DFT results

At the r2SCAN+rVV10 level, Ca3SnBr8 (R-3m) shows a density of 3.72 g/cm³, an energy above competing phases of 14 meV/atom and a cohesive energy of 3.74 eV/atom.
At the r2SCAN+rVV10 level, Sr₄(CN₂)N₂ (#62) shows a density of 4.20 g/cm³, an energy above competing phases of -12 meV/atom and a cohesive energy of 4.75 eV/atom.
According to DFT (r2SCAN), NaCaHO (#6) has a density of 2.41 g/cm³, an energy above competing phases of 22 meV/atom and a cohesive energy of 3.81 eV/atom.
At the DFT (r2SCAN) level, AgZrS₂ (#160) (nonmagnetic calculation) shows a density of 5.34 g/cm³, a cohesive energy of 4.79 eV/atom and a states at Fermi level of 0.437 per eV per atom.